Compound & Symmetry & experiment & Functional & Result \\
\hline
B$_2$O$_3$ & Cc & B2O3 (amorphous): density = 1.81 g/cm³ (quenched glass); B2O3 (hexagonal, P3121): cohesive energy = 6.4718 eV per atom (0 K) & r2SCAN meta-GGA & density 1.02 g/cm³; cohesive energy 6.68 eV/atom \\
Au3Ga & Pmmn & - & r2SCAN meta-GGA & density 15.82 g/cm³; energy above competing phases 57 meV/atom; cohesive energy 3.33 eV/atom; states at Fermi level 0.29 per eV per atom \\
C15 HfNi2 & Fd-3m & - & r2SCAN meta-GGA & density 12.15 g/cm³; energy above competing phases 41 meV/atom; cohesive energy 5.68 eV/atom; states at Fermi level 0.57 per eV per atom \\
Ni$_2$ZnSn & Fm$\bar{3}$m & - & GGA-PBE & density 8.97 g/cm³; energy above competing phases 69 meV/atom; cohesive energy 3.63 eV/atom; states at Fermi level 0.46 per eV per atom \\
Cs2Sc3F11 & Pmmm & - & r2SCAN meta-GGA & density 3.36 g/cm³; energy above competing phases 28 meV/atom; cohesive energy 5.41 eV/atom \\
Y$_2$MnCoSi$_2$ & P4/nmm & - & r2SCAN meta-GGA & density 5.26 g/cm³; cohesive energy 4.94 eV/atom; states at Fermi level 0.457 per eV per atom \\
ThGa$_2$ & I4$_1$/amd & - & r2SCAN meta-GGA & density 9.27 g/cm³; energy above competing phases -102 meV/atom; cohesive energy 4.61 eV/atom; states at Fermi level 0.13 per eV per atom \\
MnPdCl6 & P-31m & - & r2SCAN+U+rVV10 & density 3.16 g/cm³; energy above competing phases 53 meV/atom \\
BaCu4CdO4 & C2221 & - & r2SCAN meta-GGA & density 6.04 g/cm³; energy above competing phases 40 meV/atom; cohesive energy 4.11 eV/atom \\
Mn3Pt & P63/mmc & - & r2SCAN meta-GGA & density 10.27 g/cm³; cohesive energy 4.30 eV/atom; states at Fermi level 0.478 per eV per atom \\
Li$_3$Ni$_4$Zn$_4$Ga$_5$ & P$\bar{4}$3m & - & r2SCAN meta-GGA & density 7.16 g/cm³; cohesive energy 2.96 eV/atom; states at Fermi level 0.26 per eV per atom \\
LuYF$_6$ & P$\bar{6}$m2 & - & r2SCAN meta-GGA & density 6.95 g/cm³; energy above competing phases 83 meV/atom; cohesive energy 6.07 eV/atom \\